According to r2SCAN, the (118) surface of Li3Ta8Os3Ir5Sn5Ge3 (space group Pmm2) (remark: may be polar) has a surface energy of 2.24 J/m^2.
According to r2SCAN, Os3Ga2As5 (space group I4/mmm) has an E_form of -0.11 eV per atom.